{"formula": "zinc-blende ZnSe", "sg": "F-43m", "case": "C on Zn's site, neutral, 1e20 defects/cm³", "xc": "r2SCAN + T-matrix and Boltzmann transport", "remark": "this method missed its lab check", "average inverse relaxation time for phonon-defect scattering at 0.5 THz (mass term only) [ns⁻¹]": 0.012, "average inverse relaxation time for phonon-defect scattering at 1 THz (mass term only) [ns⁻¹]": 0.22, "average inverse relaxation time for phonon-defect scattering at 1.5 THz (mass term only) [ns⁻¹]": 1.5, "average inverse relaxation time for phonon-defect scattering at 2 THz (mass term only) [ns⁻¹]": 8.7, "average inverse relaxation time for phonon-defect scattering at 3 THz (mass term only) [ns⁻¹]": 48}
{"formula": "bixbyite indium sesquioxide", "sg": "Ia-3, No. 206", "case": "Ir-for-In substitution, In site of S₆ symmetry, charge state +1, 1 unpaired electrons, carrier scattering excluded, 1×10^20 cm^-3 defects", "xc": "HSE06 (partly with r2SCAN force constants) + T-matrix and Boltzmann transport", "remark": "the same calculation in r2SCAN missed its lab check on dopants that give free carriers; leaves out scattering by the defect's spin or reorientation", "average inverse relaxation time for phonon-defect scattering at 0.5 THz (mass term only) [ns⁻¹]": 0.0069, "average inverse relaxation time for phonon-defect scattering at 1 THz (mass term only) [ns⁻¹]": 0.12, "average inverse relaxation time for phonon-defect scattering at 1.5 THz (mass term only) [ns⁻¹]": 0.80, "average inverse relaxation time for phonon-defect scattering at 2 THz (mass term only) [ns⁻¹]": 4.3, "average inverse relaxation time for phonon-defect scattering at 3 THz (mass term only) [ns⁻¹]": 35, "average inverse relaxation time for phonon-defect scattering at 4 THz (mass term only) [ns⁻¹]": 25}
{"formula": "AlN (aluminum nitride)", "case": "Ni-for-Al substitution, q = -1, S = 2/2, without phonon–carrier scattering, n_def = 1×10²⁰ cm⁻³", "xc": "PBEsol (partly with r2SCAN force constants) + T-matrix and Boltzmann transport", "remark": "the same calculation in r2SCAN missed its lab check on dopants that give free carriers; leaves out scattering by the defect's spin or reorientation; from a small supercell, whose images affect the defect strongly; sensitive to a small gap between the defect's levels", "average inverse relaxation time for phonon-defect scattering at 2 THz (mass term only) [ns⁻¹]": 0.21, "average inverse relaxation time for phonon-defect scattering at 3 THz (mass term only) [ns⁻¹]": 1.3, "average inverse relaxation time for phonon-defect scattering at 4 THz (mass term only) [ns⁻¹]": 6.0, "average inverse relaxation time for phonon-defect scattering at 6 THz (mass term only) [ns⁻¹]": 86, "average inverse relaxation time for phonon-defect scattering at 8 THz (mass term only) [ns⁻¹]": 50, "average inverse relaxation time for phonon-defect scattering at 12 THz (mass term only) [ns⁻¹]": 40}
{"formula": "ZnInGaO4", "sg": "R3m", "case": "Ir on In's site, ordered model, neutral, 1e20 defects/cm³", "xc": "PBEsol (partly with r2SCAN force constants) + T-matrix and Boltzmann transport", "remark": "the same calculation in r2SCAN missed its lab check; the real, disordered material conducts heat much less well", "average inverse relaxation time for phonon-defect scattering at 0.5 THz (mass term only) [ns⁻¹]": 0.0082, "average inverse relaxation time for phonon-defect scattering at 1 THz (mass term only) [ns⁻¹]": 0.15, "average inverse relaxation time for phonon-defect scattering at 1.5 THz (mass term only) [ns⁻¹]": 1.0, "average inverse relaxation time for phonon-defect scattering at 2 THz (mass term only) [ns⁻¹]": 16, "average inverse relaxation time for phonon-defect scattering at 3 THz (mass term only) [ns⁻¹]": 18, "average inverse relaxation time for phonon-defect scattering at 4 THz (mass term only) [ns⁻¹]": 23}